First-principles data

Formula & Space group & System & Method & Result \\
\hline
hexagonal Ba3RuN3(0001) surface & P6_3/m, no. 176 & 10.9 Å film & MS1 & ionization energy 2.2 eV \\
tetragonal Pd2Cu2InSn(100) surface & I4mm, no. 107 & 7.5 Å film & r²SCAN & DOS near EF (about ±0.2 eV) 0.405 states/eV per atom \\